DFT results

Task: estimate the scalar-relativistic PBE0 result for an isolated Cu⁰–Ga⁰ atom pair (different orbitals for different spins, lowest state found) (remark: unlike r2SCAN's).
Answer: net number of unpaired spins at a separation of 0.45 Å 0.00

Q: What does scalar-relativistic Hartree-Fock give for an isolated Zr⁰–Ta⁰ atom pair (different orbitals for different spins, lowest state found) (remark: unlike r2SCAN's)?
A: The net number of unpaired spins at a separation of 0.35 Å is 5, the net number of unpaired spins at a separation of 1.5 Å is 3, the net number of unpaired spins at a separation of 1.6 Å is 3, the net number of unpaired spins at a separation of 1.8 Å is 3 and the net number of unpaired spins at a separation of 2 Å is 3.

Task: estimate the scalar-relativistic r²SCAN result for an isolated pair of neutral Ge and In atoms (lowest electronic state found, spin-unrestricted) (remark: spin-contaminated, so the true ground state's may differ).
Answer: net number of unpaired spins at a separation of 0.35 Å 1

Task: estimate the scalar-relativistic LDA result for an isolated pair of neutral Be and Cr atoms (lowest electronic state found, spin-unrestricted) (remark: unlike r2SCAN's).
Answer: net number of unpaired spins at a separation of 0.45 Å 2, net number of unpaired spins at a separation of 0.5 Å 2, net number of unpaired spins at a separation of 0.6 Å 2, net number of unpaired spins at a separation of 0.7 Å 2, net number of unpaired spins at a separation of 0.8 Å 2 and net number of unpaired spins at a separation of 0.9 Å 2